DFT results

Q: What does r2SCAN+SOC give for tetragonal BeCu2Br4(100) (space group I-42m, #121) (d_slab = 14.0 Å) (remark: doubtful: it includes the strain energy of another functional's geometry)?
A: The surface energy is 0.1 J/m².

Q: What does WC give for hexagonal MoRu2(0001) (space group P6_3/mmc, #194) (d_slab = 19.6 Å) (remark: doubtful: it includes the strain energy of another functional's geometry)?
A: The surface energy is 2.4 J/m².

Task: estimate the r2SCAN+D3(BJ) result for rhombohedral LiNbO2(11-20) (space group R3m, #160) (d_slab = 8.7 Å).
Answer: surface energy 2.8 J/m²

Q: What does r2SCAN meta-GGA give for the (100) surface of CaRhGa3 (space group I4mm) (8.4 Å film)?
A: The surface energy is 1.0 J/m².

Task: estimate the rev-vdW-DF2 result for tetragonal Pd6ZnSi(100) (space group I4/mmm, #139) (d_slab = 4.0 Å) (remark: doubtful: it includes the strain energy of another functional's geometry).
Answer: surface energy 1.5 J/m²

Task: estimate the optPBE-vdW result for orthorhombic Mg5Pt6In(001) (space group Immm, #71) (d_slab = 18.8 Å).
Answer: surface energy 1.5 J/m²

Q: What does r2SCAN+D3(BJ)-ATM give for the (001) surface of orthorhombic LaYO3 (space group Pnma) (11.7 Å film)?
A: The surface energy is 1.4 J/m².

Task: estimate the WC result for monoclinic TiAg2Cu3Al4(010) (space group Cm, #8) (d_slab = 6.2 Å) (remark: doubtful: it includes the strain energy of another functional's geometry).
Answer: surface energy 1.4 J/m²

Task: estimate the r2SCAN meta-GGA result for the (11-20) surface of Cu6InSn (space group P-6m2) (10.9 Å film).
Answer: surface energy 1.1 J/m²

Task: estimate the HSE06 hybrid DFT result for orthorhombic Mg4La2AuAg(110) (space group Amm2, #38) (d_slab = 9.9 Å) (remark: doubtful: it includes the strain energy of another functional's geometry).
Answer: surface energy 1.1 J/m²

Q: What does DFT (PBEsol) give for trigonal UBi2O6(11-20) (space group P-3m1, #164) (d_slab = 3.9 Å)?
A: The surface energy is 0.4 J/m².

Q: What does MACE-MPA-0 (machine-learned potential) give for orthorhombic AgCu5(010) (space group Amm2, #38) (d_slab = 5.3 Å)?
A: The surface energy is 1.2 J/m².